Calculated properties

Formula	Space group	System	Theory	Remark	E_f [eV per atom]
hexagonal Ni4PbZn	No. 187	-	DFT (PBEsol)	doubtful: it includes the strain energy of another functional's geometry	0.1
rhombohedral GeSe2Zn	No. 166	-	DFT-LDA	-	-0.3
orthorhombic BeCTeTi	No. 24	-	r2SCAN meta-GGA	-	-0.1
monoclinic Si4Ti3Zr	No. 6	-	DFT-LDA	doubtful: it includes the strain energy of another functional's geometry	-0.9
hexagonal Ni3Pd	No. 194	-	SevenNet-l3i5 (machine-learned potential)	-	0.0
trigonal Re2S3Se	No. 164	-	PBE+D3(BJ)	-	-0.3
monoclinic AgAu3Cu2Sn2	No. 6	-	PET-MAD-S 1.6 (machine-learned potential)	-	0.0
PbZnSeTe	R3m	-	DFT (PBE)	-	-0.4
tetragonal sodium thiophosphate	No. 121	-	DFT (PBEsol)	doubtful: it includes the strain energy of another functional's geometry	-0.8
trigonal HfS3SeZr	No. 156	-	DFT-LDA	-	-1.7
monoclinic Cd6SSe2Te3	No. 8	-	PET-OMAD-S (machine-learned potential)	-	-0.5
orthorhombic AlEu2Pd5Si4	No. 47	-	PBE+U	-	-0.7
monoclinic N2P2Pb3	No. 6	-	AM05	doubtful: it includes the strain energy of another functional's geometry	0.7
orthorhombic Si5Ta3	No. 47	-	DFT (PBE)	-	-0.2
tetragonal La2CH2	No. 119	-	r2SCAN meta-GGA	-	-0.3
Bi2SeTe2	-	sheet	PET-OMAD-S (machine-learned potential)	-	-0.3